PBEsol predicts that Cu5PtCo (R3m) ((0001) plane strained biaxially by +2.4%) has a DOS near EF (about ±0.2 eV) of 0.558 states/eV per atom, a spin polarisation in the vicinity of the Fermi level of -37.41 %, a largest local magnetic moment (spin contribution) of 1.636 Bohr magnetons and an average in-plane stress (σxx + σyy)/2 (tensile > 0) of 7.960 GPa.
LDA gives GaIr2YCa (Imm2) a DOS near EF (about ±0.2 eV) of 0.543 states/eV per atom.
r2SCAN gives CoPd3Ni4 (I4/mmm) a DOS near EF (about ±0.2 eV) of 1.026 states/eV per atom, a spin polarisation in the vicinity of the Fermi level of -74.77 %, a G_Hill of 78.13 GPa, a Young's modulus (Voigt–Reuss–Hill average) of 207.0 GPa, an elastic modulus C11 of 275.5 GPa and an elastic modulus C12 of 144.8 GPa.
r2SCAN gives ZnSc2Sb4 (P-4m2) ((001) plane strained biaxially by +0.8%) (remark: doubtful: the k-mesh, or the interpolation on it, may be too coarse) a DOS near EF (about ±0.2 eV) of 0.320 states/eV per atom.